| compound | space group | functional | remark | result |
|---|---|---|---|---|
| Ca3SeC3 | P-6m2 | r²SCAN | - | directional harmonic mean hole mass ⟨1/mh*⟩⁻¹ 0.678 m_e |
| BeMgCd2Se4 | P-42m | r2SCAN+D3(BJ) | - | directional harmonic mean hole mass ⟨1/mh*⟩⁻¹ 0.412 m_e |
| TaBa2ScO6 | Amm2, #38 | GGA-PBEsol | doubtful | directional harmonic mean hole mass ⟨1/mh*⟩⁻¹ 1.639 m_e |
| HfTh2O3I6 | Cm | rVV10 | - | directional harmonic mean hole mass ⟨1/mh*⟩⁻¹ 0.450 m_e; VRH shear modulus G 18.05 GPa; E_Hill 47.77 GPa; max. Γ phonon freq. (computed cell) 466.5 cm⁻¹; enthalpy of mixing ΔH_mix from the R3m end members ThOI2 and HfOI2 11.71 meV per atom; νH 0.323 |
| ZnPbMgSe3 | P3m1, #156 | PBEsol+D3(BJ) | - | directional harmonic mean hole mass ⟨1/mh*⟩⁻¹ 0.562 m_e |
| Al2Ga4Sb3As3 | P-4m2, #115 | TASK | - | directional harmonic mean hole mass ⟨1/mh*⟩⁻¹ 0.158 m_e |
| AgScO2 | P63/mmc, #194 | r²SCAN | - | directional harmonic mean hole mass ⟨1/mh*⟩⁻¹ 1.598 m_e |
| WSrCa2O6 | C2/m, #12 | r2SCAN+D3(BJ) | doubtful | directional harmonic mean hole mass ⟨1/mh*⟩⁻¹ 2.868 m_e |
| ordered Ba0.8Sr0.2Te | R-3m, #166 | rev-vdW-DF2 | - | directional harmonic mean hole mass ⟨1/mh*⟩⁻¹ 0.284 m_e; VRH shear modulus G 20.26 GPa; E_Hill 50.58 GPa; elastic stiffness constant C11 58.80 GPa; elastic stiffness constant C12 16.85 GPa |
| InScS2 | R3m, #160 | TASK | - | directional harmonic mean hole mass ⟨1/mh*⟩⁻¹ 0.341 m_e |
| ZnAsSe2S | P-1, #2 | r2SCAN+D4 | doubtful | directional harmonic mean hole mass ⟨1/mh*⟩⁻¹ 0.861 m_e |
| Lu3La5O12 | Pm, #6 | GGA-PBEsol | - | directional harmonic mean hole mass ⟨1/mh*⟩⁻¹ 2.572 m_e; max. Γ phonon freq. (computed cell) 566.3 cm⁻¹ |